| compound | space group | method | result |
|---|---|---|---|
| AgPd₉Ti₂ | P4/mmm | DFT-r2SCAN | number of 3d electrons per titanium atom in filled states 2.6; E_F-referenced center of mass of the occupied Ti 3d partial DOS -2.56 eV; number of 4d electrons per palladium atom in filled states 9.3; E_F-referenced center of mass of the occupied Pd 4d partial DOS -2.85 eV; number of 4d electrons per silver atom in filled states 9.8; E_F-referenced center of mass of the occupied Ag 4d partial DOS -4.26 eV |
| C₆H₁₂N₆O₈Pt | P2₁/c | r2SCAN+rVV10 | number of 2p electrons per nitrogen atom in filled states 3.8; centroid of the occupied N 2p PDOS (E_VBM = 0) -6.29 eV; number of 1s electrons per hydrogen atom in filled states 0.4; centroid of the occupied H 1s PDOS (E_VBM = 0) -8.71 eV |